Simulation summary

* magnesium monoxide (MgO) (Fm$\bar{3}$m), +2.4% biaxial (001) strain at constant perpendicular cell length: GW (G0W0 from PBE) calculated band gap 6.57 eV [expt.: unstrained MgO (Fm-3m): band gap = 7.7 eV (approximate)]